| Compound | Space group | Case | Theory | Remark | Result |
|---|---|---|---|---|---|
| bare GaN (10-10) substrate | - | surface Ga atom (bonded to 3 N, and to W of the adsorbate; level with the adsorbate-free surface's top heavy atom) beside intact adsorbed W(CO)6, adsorbate coverage of 1.01 per nm² | r²SCAN on r²SCAN+rVV10 geometries | at best metastable, as a reacted form is lower | ground-state Bader charge of Ga 1.48 e; Bader charge on core-ionised Ga, counting the hole's positive charge 1.60 e |
| bare GaAs (110) substrate | - | surface Ga atom (bonded to 3 As, and to O of the adsorbate; 0.4 Å below the adsorbate-free surface's top heavy atom) beside intact adsorbed RuO4, adsorbate coverage of 0.74 per nm² | r²SCAN on r²SCAN+rVV10 geometries | partly dissociated, with a bond stretched by over 18%; a bond of the surface opens | ground-state Bader charge of Ga 0.95 e; Bader charge on core-ionised Ga, counting the hole's positive charge 0.96 e |
| beta-Ga2O3 | C2/m | Zn_Ga-S_O associate, charge -1, on the O site with 3 Ga at 1.84 to 1.94 Å and the Ga site with 4 O at 1.84 to 1.87 Å, atom: Ga with 5 O at 1.94 to 2.13 Å and 1 S at 2.25 Å, 2.3 Å from the defect | r2SCAN | - | ground-state Bader charge of Ga 1.87 e; defect-induced change in the Bader charge on gallium -0.13 e |